Computed values

## cubic LiGdAl2 (space group Fm-3m, cubic)
DFT-r2SCAN results
density: 4.44 g/cm³
cohesive energy: 3.42 eV/atom
states at Fermi level: 0.22 per eV per atom

## tetragonal ScAu8 (space group I4/mmm, tetragonal)
DFT-r2SCAN results
bulk modulus: 142 GPa

## monoclinic SrV8O20 (space group P2, monoclinic)
DFT-HSE06 results
largest atomic moment: 0.67 μB
magnetisation: 0.00 T

## cubic Mn4C (space group Pm-3m, cubic)
DFT-r2SCAN results
net moment: 1.10 μB/atom

## rhombohedral PtSnI6 (space group R3, rhombohedral)
r2SCAN+rVV10 results
net moment: 0.00 μB/atom

## rhombohedral UTa3WC5 (space group R3m, rhombohedral)
DFT-r2SCAN results
density: 14.70 g/cm³
energy above competing phases: 75 meV/atom
cohesive energy: 8.03 eV/atom
states at Fermi level: 0.48 per eV per atom

## KBa4Bi3O (space group I4/mcm)
r2SCAN+rVV10 results
energy of formation: -1.49 eV/atom

## L12 Ni3Pt
DFT-PBE results
volume: 12.2 Å³/atom